Simulation summary

| Compound | Symmetry | System | Method | Remark | Result |
|---|---|---|---|---|---|
| Cd$_3$Zn$_2$S$_3$Se$_2$ | Cm, no. 8 | neutral vacant Cd site (Va$_\text{Cd}$) (site 1 of 3), 30-atom supercell | r²SCAN | - | average outward breathing displacement of the defect's nearest neighbours -0.130 angstrom; max. displacement of host atoms 0.134 angstrom |
| B$_4$PN$_3$ | - | 2D sheet | PBE | doubtful: the cell and its end members may not have kept one structure | mixing enthalpy ΔH$_{mix}$ with respect to BN and BP in the same 2D structure 374.3 meV atom⁻¹ |
| CoS2 | Pa-3 | (001) surface, 8.1 Å film | PBE | doubtful: it includes the strain energy of another functional's geometry | γ$_{surf}$ 0.6 J/m² |
| HfTiS$_2$Se$_2$ | Cm, no. 8 | 2D sheet, layer number N = 1 | PBE | doubtful: it includes the strain energy of another functional's geometry | ΔE$_f$ -1.3 eV/atom |